Computed values

| Formula | System | Theory | Remark | Result |
|---|---|---|---|---|
| α-cristobalite SiO2(101) with 4.9 Q³ silanols/nm² | C atom (in a molecule with no bond to the surface; bonded to N and 2 C; C-N 1.36 Å, C-C 1.40 to 1.41 Å) of intact adsorbed benzotriazole, coverage 0.61 per nm² | HSE06 ΔSCF on r2SCAN+rVV10 geometries | its lab check passed, but had no case like this | C 1s binding energy (referenced to the vacuum level of the adsorbate-free surface, calibrated to one measured line) 291.84 eV |
| Ru(0001), with a full layer of H in fcc hollows | C atom (in C4HF6; bonded to H and 2 C, and to Ru of the surface) of reacted hexafluorobutadiene (turned into C4HF6 (with H from the slab, on Ru)), coverage 0.99 per nm² | PBEsol ΔSCF on r2SCAN+rVV10 geometries | its lab check passed, but had no case like this; other products may be lower | binding energy E_b of the carbon 1s level with respect to the Fermi energy after calibration to one experimental line 284.27 eV |